r2SCAN predicts that tetragonal MgPd2Cu [I4/mmm] has an absorptive part of the interband relative permittivity at 0.5 eV of 26, an absorptive part of the interband relative permittivity at 0.75 eV of 39, an absorptive part of the interband relative permittivity at 1 eV of 36, an absorptive part of the interband relative permittivity at 1.25 eV of 32, an absorptive part of the interband relative permittivity at 1.5 eV of 28 and an absorptive part of the interband relative permittivity at 2 eV of 16.

r2SCAN+rVV10 gives monoclinic Cs2Sn2Sb2Te [C2/m] an absorptive part of the interband relative permittivity at 0.5 eV of 7.9, an absorptive part of the interband relative permittivity at 0.75 eV of 6.2, an absorptive part of the interband relative permittivity at 1 eV of 7.9, an absorptive part of the interband relative permittivity at 1.25 eV of 8.0, an absorptive part of the interband relative permittivity at 1.5 eV of 9.0 and an absorptive part of the interband relative permittivity at 2 eV of 5.0.

r2SCAN predicts that orthorhombic Nb15W [Cmmm] has an absorptive part of the interband relative permittivity at 3 eV of 19 and an absorptive part of the interband relative permittivity at 5 eV of 23.

r2SCAN+rVV10 gives orthorhombic Co2Se [Cmcm] an absorptive part of the interband relative permittivity at 0.5 eV of 27, an absorptive part of the interband relative permittivity at 0.75 eV of 21, an absorptive part of the interband relative permittivity at 1 eV of 19, an absorptive part of the interband relative permittivity at 1.25 eV of 24, an absorptive part of the interband relative permittivity at 1.5 eV of 24 and an absorptive part of the interband relative permittivity at 2 eV of 19.

r2SCAN gives orthorhombic SrCa2Zn2 [Cmmm] an absorptive part of the interband relative permittivity at 0.5 eV of 57, an absorptive part of the interband relative permittivity at 0.75 eV of 40, an absorptive part of the interband relative permittivity at 1 eV of 25, an absorptive part of the interband relative permittivity at 1.25 eV of 17, an absorptive part of the interband relative permittivity at 1.5 eV of 12 and an absorptive part of the interband relative permittivity at 2 eV of 5.5.

r2SCAN predicts that tetragonal Co2HfGa [P4/mmm] has an absorptive part of the interband relative permittivity at 3 eV of 19 and an absorptive part of the interband relative permittivity at 5 eV of 12.

r2SCAN predicts that SrPd2CuGa4 [R-3m] has an absorptive part of the interband relative permittivity at 0.5 eV of 46, an absorptive part of the interband relative permittivity at 0.75 eV of 34, an absorptive part of the interband relative permittivity at 1 eV of 18, an absorptive part of the interband relative permittivity at 1.25 eV of 18, an absorptive part of the interband relative permittivity at 1.5 eV of 17 and an absorptive part of the interband relative permittivity at 2 eV of 15.

r2SCAN gives tetragonal LaTiAs [P4/nmm] an absorptive part of the interband relative permittivity at 0.5 eV of 37, an absorptive part of the interband relative permittivity at 0.75 eV of 33, an absorptive part of the interband relative permittivity at 1 eV of 31, an absorptive part of the interband relative permittivity at 1.25 eV of 26, an absorptive part of the interband relative permittivity at 1.5 eV of 21 and an absorptive part of the interband relative permittivity at 2 eV of 13.